First-principles data

compound & space group & case & theory & remark & result \\
\hline
C19Cr2Fe3O19Sb2 & P-1 & -3% uniaxial strain along [010], other dimensions held & r²SCAN+rVV10 & - & average nearest-neighbor distance 1.278 angstrom; minimum first-shell coordination distance d_min of C 1.141 angstrom; distance from C to its farthest first-shell neighbor 1.149 angstrom \\
monoclinic Sr2CaCoS6 & P2_1/c & cell parameters taken from Sr2CaIrS6 & r2SCAN meta-GGA & - & average nearest-neighbor distance 2.476 angstrom; average of the 6 shortest interatomic distances from the Co site 2.348 angstrom \\
GaAl2B2P5 & R3m & on the lattice of GaAl2B2As5 & r2SCAN meta-GGA & - & average nearest-neighbor distance 2.214 angstrom; first-shell ⟨d⟩ at the P site 2.312 angstrom \\
tetragonal ordered Cd0.4Zn0.6Se & I-4m2 & +3.6% (001) biaxial strain, out-of-plane dimension fixed & HSE06 hybrid DFT & - & average nearest-neighbor distance 2.592 angstrom; minimum first-shell coordination distance d_min of Zn 2.548 angstrom; distance from Zn to its farthest first-shell neighbor 2.551 angstrom \\
tetragonal CaSnTi2O6 & P4mm & - & r2SCAN meta-GGA & doubtful & average nearest-neighbor distance 1.953 angstrom; c 8.911 angstrom \\
beta-beryllium monoxide & - & -3% strain along [100], no Poisson relaxation & HSE06 hybrid DFT & - & average nearest-neighbor distance 1.601 angstrom; minimum first-shell coordination distance d_min of O 1.601 angstrom; distance from O to its farthest first-shell neighbor 1.654 angstrom \\
NaBaCoH6 & F-43m & +3.38% shear strain between [110] and [001] & HSE06 hybrid DFT & - & average nearest-neighbor distance 1.789 angstrom; minimum first-shell coordination distance d_min of Co 1.546 angstrom; distance from Co to its farthest first-shell neighbor 1.549 angstrom \\
InSbS4 & P-1 & on the lattice of InSbSe4 & DFT (PBEsol) & - & average nearest-neighbor distance 2.392 angstrom; first-shell ⟨d⟩ at the S site 2.599 angstrom \\
orthorhombic Mo3Pt5 & Pmm2 & +3.6% strain along [100], no Poisson relaxation & r2SCAN meta-GGA & - & average nearest-neighbor distance 2.654 angstrom; minimum first-shell coordination distance d_min of Pt 2.687 angstrom; distance from Pt to its farthest first-shell neighbor 2.958 angstrom \\
In3Ga2As3Sb2 & Imm2 & +3% uniaxial strain along [010], other dimensions held & r2SCAN meta-GGA & - & average nearest-neighbor distance 2.639 angstrom; minimum first-shell coordination distance d_min of Ga 2.540 angstrom; distance from Ga to its farthest first-shell neighbor 2.688 angstrom \\
RbHgTlCl6 & P312 & on the lattice of CsHgTlCl6 & HSE06 hybrid DFT & - & average nearest-neighbor distance 2.719 angstrom; average of the 6 shortest interatomic distances from the Rb site 3.493 angstrom \\
rhombohedral KNdO2 & R-3m & +1.5% (10-10) biaxial strain, out-of-plane dimension fixed & DFT (PBEsol) & - & average nearest-neighbor distance 2.484 angstrom; minimum first-shell coordination distance d_min of Nd 2.366 angstrom; distance from Nd to its farthest first-shell neighbor 2.382 angstrom \\